Computed values

We ran DFT (r2SCAN) on ScTaP2 (space group R3m, rhombohedral) and found that its free-carrier plasma frequency is 0.58 eV, its Fermi-surface rms average of vF is 2.75 ×10⁵ m/s, its ρλ is 537 ×10⁻¹⁶ Ω m², its smallest intraband plasma frequency is 0.29 eV, its maximum plasma energy ħω_p is 0.68 eV and its ρλ product along the best axis is 408 ×10⁻¹⁶ Ω m².
We ran DFT (r2SCAN) on BaRh4B4 (space group P42/n) and found that its free-carrier plasma frequency is 2.92 eV, its Fermi-surface rms average of vF is 2.78 ×10⁵ m/s, its ρλ is 18.0 ×10⁻¹⁶ Ω m², its smallest intraband plasma frequency is 1.99 eV, its maximum plasma energy ħω_p is 4.20 eV and its ρλ product along the best axis is 9.93 ×10⁻¹⁶ Ω m².
We ran DFT (r2SCAN) on MgTiIrPt (space group I-4m2, tetragonal) and found that its free-carrier plasma frequency is 4.71 eV, its Fermi-surface rms average of vF is 6.94 ×10⁵ m/s, its ρλ is 15.6 ×10⁻¹⁶ Ω m², its smallest intraband plasma frequency is 1.49 eV, its maximum plasma energy ħω_p is 7.88 eV and its ρλ product along the best axis is 5.62 ×10⁻¹⁶ Ω m².
We ran DFT (r2SCAN) on TaRuIrGa (space group I-4m2, tetragonal) and found that its free-carrier plasma frequency is 4.90 eV, its Fermi-surface rms average of vF is 7.39 ×10⁵ m/s, its ρλ is 15.3 ×10⁻¹⁶ Ω m², its smallest intraband plasma frequency is 1.99 eV, its maximum plasma energy ħω_p is 8.00 eV and its ρλ product along the best axis is 5.77 ×10⁻¹⁶ Ω m².
We ran DFT (r2SCAN) on TmAgGe (space group P-62m) and found that its free-carrier plasma frequency is 1.37 eV, its Fermi-surface rms average of vF is 3.92 ×10⁵ m/s, its ρλ is 112 ×10⁻¹⁶ Ω m², its smallest intraband plasma frequency is 0.91 eV, its maximum plasma energy ħω_p is 2.00 eV and its ρλ product along the best axis is 56.8 ×10⁻¹⁶ Ω m².
When Sc3Pt7Si4 (space group C2/m, monoclinic) is calculated with DFT (r2SCAN), the free-carrier plasma frequency is 2.92 eV, the Fermi-surface rms average of vF is 3.56 ×10⁵ m/s, the ρλ is 21.8 ×10⁻¹⁶ Ω m², the smallest intraband plasma frequency is 2.24 eV, the maximum plasma energy ħω_p is 3.22 eV and the ρλ product along the best axis is 17.3 ×10⁻¹⁶ Ω m².
We ran DFT (r2SCAN) on RhSn4 (space group I4_1/acd, tetragonal) and found that its free-carrier plasma frequency is 3.73 eV, its Fermi-surface rms average of vF is 6.18 ×10⁵ m/s, its ρλ is 23.7 ×10⁻¹⁶ Ω m², its smallest intraband plasma frequency is 3.61 eV, its maximum plasma energy ħω_p is 3.79 eV and its ρλ product along the best axis is 21.9 ×10⁻¹⁶ Ω m².
When Ra3Mg2As4 (space group C2/m, monoclinic) is calculated with r2SCAN+rVV10, the free-carrier plasma frequency is 0.48 eV, the Fermi-surface rms average of vF is 2.44 ×10⁵ m/s, the ρλ is 552 ×10⁻¹⁶ Ω m², the smallest intraband plasma frequency is 0.18 eV, the maximum plasma energy ħω_p is 0.59 eV and the ρλ product along the best axis is 390 ×10⁻¹⁶ Ω m².
We ran DFT (r2SCAN) on Ti2Cr3Co (space group R-3m, rhombohedral) and found that its free-carrier plasma frequency is 3.59 eV, its Fermi-surface rms average of vF is 2.88 ×10⁵ m/s, its ρλ is 11.7 ×10⁻¹⁶ Ω m², its smallest intraband plasma frequency is 3.30 eV, its maximum plasma energy ħω_p is 3.73 eV and its ρλ product along the best axis is 10.9 ×10⁻¹⁶ Ω m².
We ran DFT (r2SCAN) on Mg6Ir5Zn (space group Cmmm) and found that its free-carrier plasma frequency is 4.98 eV, its Fermi-surface rms average of vF is 5.93 ×10⁵ m/s, its ρλ is 13.3 ×10⁻¹⁶ Ω m², its smallest intraband plasma frequency is 4.26 eV, its maximum plasma energy ħω_p is 5.52 eV and its ρλ product along the best axis is 11.4 ×10⁻¹⁶ Ω m².
We ran DFT (r2SCAN) on Sc4IrPd3 (space group P4/mmm, tetragonal) and found that its free-carrier plasma frequency is 5.38 eV, its Fermi-surface rms average of vF is 5.76 ×10⁵ m/s, its ρλ is 10.6 ×10⁻¹⁶ Ω m², its smallest intraband plasma frequency is 5.33 eV, its maximum plasma energy ħω_p is 5.40 eV and its ρλ product along the best axis is 10.1 ×10⁻¹⁶ Ω m².
We ran DFT (r2SCAN) on MnPt6Al (space group P4/mmm, tetragonal) and found that its free-carrier plasma frequency is 5.46 eV, its Fermi-surface rms average of vF is 4.61 ×10⁵ m/s, its ρλ is 8.33 ×10⁻¹⁶ Ω m², its smallest intraband plasma frequency is 5.29 eV, its maximum plasma energy ħω_p is 5.55 eV and its ρλ product along the best axis is 8.19 ×10⁻¹⁶ Ω m².
We ran DFT (r2SCAN) on NiGa5 (space group I4/mcm, tetragonal) and found that its free-carrier plasma frequency is 5.02 eV, its Fermi-surface rms average of vF is 8.66 ×10⁵ m/s, its ρλ is 18.5 ×10⁻¹⁶ Ω m², its smallest intraband plasma frequency is 3.74 eV, its maximum plasma energy ħω_p is 6.91 eV and its ρλ product along the best axis is 11.0 ×10⁻¹⁶ Ω m².
We ran DFT (r2SCAN) on Ce5Ir4 (space group Pnma, orthorhombic) and found that its free-carrier plasma frequency is 1.24 eV, its Fermi-surface rms average of vF is 0.94 ×10⁵ m/s, its ρλ is 36.1 ×10⁻¹⁶ Ω m², its smallest intraband plasma frequency is 1.19 eV, its maximum plasma energy ħω_p is 1.30 eV and its ρλ product along the best axis is 34.0 ×10⁻¹⁶ Ω m².
We ran DFT (r2SCAN) on MgCoAs (space group Pnma, orthorhombic) and found that its free-carrier plasma frequency is 3.03 eV, its Fermi-surface rms average of vF is 3.36 ×10⁵ m/s, its ρλ is 18.7 ×10⁻¹⁶ Ω m², its smallest intraband plasma frequency is 1.47 eV, its maximum plasma energy ħω_p is 4.41 eV and its ρλ product along the best axis is 8.67 ×10⁻¹⁶ Ω m².
When Sc3Ag3Ge2Si (space group P-62m, hexagonal) is calculated with DFT (r2SCAN), the free-carrier plasma frequency is 1.33 eV, the Fermi-surface rms average of vF is 2.92 ×10⁵ m/s, the ρλ is 90.7 ×10⁻¹⁶ Ω m², the smallest intraband plasma frequency is 0.94 eV, the maximum plasma energy ħω_p is 1.88 eV and the ρλ product along the best axis is 48.2 ×10⁻¹⁶ Ω m².
When HfRhCuGa (space group F-43m, cubic) is calculated with DFT (r2SCAN), the free-carrier plasma frequency is 4.54 eV, the Fermi-surface rms average of vF is 4.71 ×10⁵ m/s and the ρλ is 11.4 ×10⁻¹⁶ Ω m².
We ran DFT (r2SCAN) on Nb6CoRu (space group Pm-3, cubic) and found that its free-carrier plasma frequency is 3.20 eV, its Fermi-surface rms average of vF is 3.11 ×10⁵ m/s and its ρλ is 16.8 ×10⁻¹⁶ Ω m².
We ran DFT (r2SCAN) on Fe3Zn4 (space group P6_3/m, hexagonal) and found that its free-carrier plasma frequency is 3.19 eV, its Fermi-surface rms average of vF is 3.55 ×10⁵ m/s, its ρλ is 18.5 ×10⁻¹⁶ Ω m², its smallest intraband plasma frequency is 2.03 eV, its maximum plasma energy ħω_p is 4.72 eV and its ρλ product along the best axis is 8.62 ×10⁻¹⁶ Ω m².
We ran DFT (r2SCAN) on Ba2Rh2Ir3B4 (space group Fmmm) and found that its free-carrier plasma frequency is 3.15 eV, its Fermi-surface rms average of vF is 4.16 ×10⁵ m/s, its ρλ is 23.5 ×10⁻¹⁶ Ω m², its smallest intraband plasma frequency is 2.62 eV, its maximum plasma energy ħω_p is 3.59 eV and its ρλ product along the best axis is 18.8 ×10⁻¹⁶ Ω m².
We ran DFT (r2SCAN) on Y2FePt4Si3 (space group P-4m2, tetragonal) and found that its free-carrier plasma frequency is 3.68 eV, its Fermi-surface rms average of vF is 5.23 ×10⁵ m/s, its ρλ is 19.4 ×10⁻¹⁶ Ω m², its smallest intraband plasma frequency is 0.88 eV, its maximum plasma energy ħω_p is 4.47 eV and its ρλ product along the best axis is 13.2 ×10⁻¹⁶ Ω m².
We ran DFT (r2SCAN) on IrCu2Zn (space group P4/mmm) and found that its free-carrier plasma frequency is 5.86 eV, its Fermi-surface rms average of vF is 5.96 ×10⁵ m/s, its ρλ is 8.91 ×10⁻¹⁶ Ω m², its smallest intraband plasma frequency is 5.77 eV, its maximum plasma energy ħω_p is 6.03 eV and its ρλ product along the best axis is 8.42 ×10⁻¹⁶ Ω m².
We ran DFT (r2SCAN) on Ag2Au4Al (space group Cmmm) and found that its free-carrier plasma frequency is 6.71 eV, its Fermi-surface rms average of vF is 11.0 ×10⁵ m/s, its ρλ is 12.7 ×10⁻¹⁶ Ω m², its smallest intraband plasma frequency is 5.94 eV, its maximum plasma energy ħω_p is 7.16 eV and its ρλ product along the best axis is 10.8 ×10⁻¹⁶ Ω m².
When tetragonal GeP is calculated with DFT (r2SCAN), the free-carrier plasma frequency is 8.21 eV, the Fermi-surface rms average of vF is 15.1 ×10⁵ m/s, the ρλ is 11.2 ×10⁻¹⁶ Ω m², the smallest intraband plasma frequency is 3.11 eV, the maximum plasma energy ħω_p is 9.81 eV and the ρλ product along the best axis is 7.94 ×10⁻¹⁶ Ω m².
We ran r2SCAN+rVV10 on SrLaPd2Sb2 (space group P-3m1, trigonal) and found that its free-carrier plasma frequency is 3.41 eV, its Fermi-surface rms average of vF is 6.67 ×10⁵ m/s, its ρλ is 29.3 ×10⁻¹⁶ Ω m², its smallest intraband plasma frequency is 0.54 eV, its maximum plasma energy ħω_p is 4.15 eV and its ρλ product along the best axis is 19.7 ×10⁻¹⁶ Ω m².
When CaRhIn (space group Pnma, orthorhombic) is calculated with DFT (r2SCAN), the free-carrier plasma frequency is 4.32 eV, the Fermi-surface rms average of vF is 5.50 ×10⁵ m/s, the ρλ is 15.5 ×10⁻¹⁶ Ω m², the smallest intraband plasma frequency is 4.02 eV, the maximum plasma energy ħω_p is 4.71 eV and the ρλ product along the best axis is 12.9 ×10⁻¹⁶ Ω m².
We ran DFT (r2SCAN) on YCoP (space group P6_3/mmc, hexagonal) and found that its free-carrier plasma frequency is 3.85 eV, its Fermi-surface rms average of vF is 4.57 ×10⁵ m/s, its ρλ is 16.5 ×10⁻¹⁶ Ω m², its smallest intraband plasma frequency is 1.65 eV, its maximum plasma energy ħω_p is 4.57 eV and its ρλ product along the best axis is 12.2 ×10⁻¹⁶ Ω m².
We ran DFT (r2SCAN) on RhSn (space group P2_13, cubic) and found that its free-carrier plasma frequency is 1.88 eV, its Fermi-surface rms average of vF is 3.20 ×10⁵ m/s and its ρλ is 46.8 ×10⁻¹⁶ Ω m².
When Ca5LaS6 (space group C2/m) is calculated with DFT (r2SCAN), the free-carrier plasma frequency is 2.80 eV, the Fermi-surface rms average of vF is 5.87 ×10⁵ m/s, the ρλ is 37.5 ×10⁻¹⁶ Ω m², the smallest intraband plasma frequency is 2.61 eV, the maximum plasma energy ħω_p is 2.99 eV and the ρλ product along the best axis is 33.5 ×10⁻¹⁶ Ω m².
When Ta14WMo (space group P4/mmm) is calculated with DFT (r2SCAN), the free-carrier plasma frequency is 7.59 eV, the Fermi-surface rms average of vF is 5.94 ×10⁵ m/s, the ρλ is 5.30 ×10⁻¹⁶ Ω m², the smallest intraband plasma frequency is 7.55 eV, the maximum plasma energy ħω_p is 7.61 eV and the ρλ product along the best axis is 5.27 ×10⁻¹⁶ Ω m².
When Hf4C3N (space group R-3m) is calculated with DFT (r2SCAN), the free-carrier plasma frequency is 4.72 eV, the Fermi-surface rms average of vF is 8.55 ×10⁵ m/s, the ρλ is 19.9 ×10⁻¹⁶ Ω m², the smallest intraband plasma frequency is 3.59 eV, the maximum plasma energy ħω_p is 5.19 eV and the ρλ product along the best axis is 16.8 ×10⁻¹⁶ Ω m².
When Fe2Pt3Ag (space group P4/mmm, tetragonal) is calculated with DFT (r2SCAN), the free-carrier plasma frequency is 6.51 eV, the Fermi-surface rms average of vF is 6.01 ×10⁵ m/s, the ρλ is 8.38 ×10⁻¹⁶ Ω m², the smallest intraband plasma frequency is 5.48 eV, the maximum plasma energy ħω_p is 6.98 eV and the ρλ product along the best axis is 6.92 ×10⁻¹⁶ Ω m².